bare Cu(100) slab, reaction HfCp(NMe2)3 → Hf(NMe2)3* + C5H5* (HfCp(NMe2)3 = (cyclopentadienyl)tris(dimethylamido)hafnium), 1.01 nm² cell, gas at 10 Pa by transition-state theory on rev-vdW-DF2//r2SCAN+rVV10 (remark: this method missed its lab check on sticking probabilities; a higher saddle may lie on the way; crowded by its periodic images; the adsorbed molecule has a nearly broken bond; with estimated vibrations) -> activation energy for reaction out of the adsorbed state from the Arrhenius equation at 250 °C 0.86 eV, log10[k(250 °C)/s⁻¹] for the adsorbed precursor state reacting 2.6, log10 of the site-normalised forward rate (s⁻¹) at 250 °C, reverse step neglected -1.3
methylated amorphous SiO2 (a model of SiOCH), with 2.8 Si-CH3 and 1.4 OH per nm², reaction O-[C3H9Si]* + SiH(NMe2)3 → O-SiH(NMe2)2* + [C3H9Si]NMe2 (SiH(NMe2)3 = tris(dimethylamino)silane) at a full inhibitor layer of (dimethylamino)trimethylsilane (bound by SiMe3(NMe2) + H* → SiC3H9* + C2H7N; 0.7 per nm²), 1.45 nm² cell, gas at 10 Pa by transition-state theory on ωB97M-V//r2SCAN+rVV10 (remark: not checked against measurements; from a constrained structure, not a true saddle; one patch of a glass that a learned potential made; the slab may have a lower form; with estimated vibrations) -> activation energy for reaction out of the adsorbed state from the Arrhenius equation at 250 °C 1.79 eV, log10[k(250 °C)/s⁻¹] for the adsorbed precursor state reacting -6.1, log10(k_−1/s⁻¹) for the reverse step at 250 °C -1.0, log10 of the reactive uptake coefficient at 250 °C -17.4
bare W(110), reaction Ru(tmm)(CO)3 → Ru(tmm)(CO)2* + CO* (Ru(tmm)(CO)3 = tricarbonyl(trimethylenemethane)ruthenium) at a full inhibitor layer of aniline (bound by aniline → C6H6N* + ½ H2; 2.7 per nm²), 1.48 nm² cell, gas at 10 Pa by transition-state theory on optB88-vdW//r2SCAN+rVV10 (remark: not checked against measurements; with estimated vibrations) -> activation energy for reaction out of the adsorbed state from the Arrhenius equation at 250 °C 0.37 eV, log10[k(250 °C)/s⁻¹] for the adsorbed precursor state reacting 6.8, log10(k_−1/s⁻¹) for the reverse step at 250 °C 4.3, log10 of the site-normalised forward rate (s⁻¹) at 250 °C, reverse step neglected 0.2
clean TiN (100) facet, reaction C6H9* + H2 → BuCCH + H* at a full inhibitor layer of 1-hexyne (bound by BuCCH → C6H9* + ½ H2; 5.6 per nm²), 1.78 nm² cell, gas at 10 Pa by transition-state theory on r2SCAN+rVV10 (remark: this method missed its lab check on layers' densities and losses; may be too slow, as its settled product isn't used) -> activation energy for reaction out of the adsorbed state from the Arrhenius equation at 250 °C 0.55 eV, log10(ν / s⁻¹) of the reaction out of the adsorbed state at 250 °C 12.1, log10[k(250 °C)/s⁻¹] for the adsorbed precursor state reacting 6.8, log10(k_−1/s⁻¹) for the reverse step at 250 °C 11.9, EA (Arrhenius) for volatile product desorption at 250 °C 1.34 eV, log10 of the attempt frequency for desorption of the volatile product in s⁻¹ at 250 °C 18.4